Simulation summary

- aqueous-phase oxidation of SiF3-H at the Si-H bond by the HO2⁻ anion, 3 additional explicit water molecules, 1 M etchant, stepwise oxidation: ωB97M-V/C-PCM//B3LYP-D4 (remark: this method missed its lab check; no saddle was found, so a constrained structure stands in for it; in ωB97M-V/SMD it lies below a neighboring minimum, so is no barrier from that side) ΔG of TS1 for Si-O bond formation at 25 °C with respect to the separate reactants 16.1 kJ mol⁻¹
- aqueous In-As scission with H2SO4 as the etching species (In(OH)2(H2O)-AsH2 cluster for InAs), 1 M pre-complexed etchant, +3 explicit H2O, new metal-ligand bond forms first: PBE0-D3(BJ)/SMD//B3LYP-D4 (remark: this method missed its lab check; a structure keeps a stray imaginary mode; includes the metal's uptake of water; the metal may hold too few waters) ΔG of TS1 for In-O bond formation at 25 °C with respect to the separate reactants -57.4 kJ mol⁻¹
- hydrolytic cleavage of the Si-Si bond of Si(OH)3-SiH3 in liquid water (cluster model for Si), extra explicit H2O: 4, medium: pure water, mechanism: associative: ωB97M-V/SMD//B3LYP-D4 (remark: this method missed its lab check; in ωB97M-V/SMD it lies below a neighboring minimum, so is no barrier from that side) ΔG of TS1 for Si-O bond formation at 25 °C with respect to the separate reactants 52.2 kJ mol⁻¹
- the aqueous cleavage of the Si-N bond of SiF3-NHSiH3 (a cluster model of silicon nitride) by water (helped by NH3), 3 further explicit waters, etchant at 1 mol/L, associative path: r²SCAN-D4/SMD//B3LYP-D4 (remark: this method missed its lab check; no saddle was found, so a constrained structure stands in for it) ΔG of TS1 for Si-O bond formation at 25 °C with respect to the separate reactants 24.4 kJ mol⁻¹